DFT results

CuAl (C2/m, no. 12), off-center H on Al's site, the 2d Al site, cell with β = 125° | RPBE + defect scattering theory (remark: not checked against measurements) | orientationally averaged specific residual resistivity (dilute limit) 5.97 μΩ cm per at.%
Nb,N-codoped polar orthorhombic ZrO2 (Pca2₁) with Nb on 3.12% of cation sites and N on 1.56% of anion sites, stress-free, one quasi-random Zr31NbO63N cell | r2SCAN+rVV10 | effective coordination of N atoms 3.3 | mean interatomic distance from N to its bonded neighbors 2.090 Å
Cu2O(100) slab with 5.6 bridge-bonded OH per nm² (native Cu oxide model), bis(ethylcyclopentadienyl)ruthenium adsorbed on a full inhibitor layer of acetic acid (bound by AcOH + OH* → C2H3O2* + H2O; 5.6 per nm²), 1.43 nm² cell | rev-vdW-DF2//r2SCAN+rVV10 (remark: not checked against measurements) | molecular E_ads, negative for exothermic adsorption -0.55 eV
gaseous FeO(OH), name: hydroxooxoiron | binary-encounter-Bethe (BEB) theory on Hartree-Fock orbitals with an ωB97M-V threshold (remark: not checked against measurements; its ionization threshold is unsure; Hartree-Fock's electronic state may differ from DFT's; a ground state's spin is unsure) | total electron-impact ionization cross section Q_ion(100 eV) 6.10 Å² | total electron-impact ionization cross section Q_ion(200 eV) 5.52 Å² | total electron-impact ionization cross section Q_ion(500 eV) 3.66 Å² | total electron-impact ionization cross section Q_ion(1000 eV) 2.34 Å²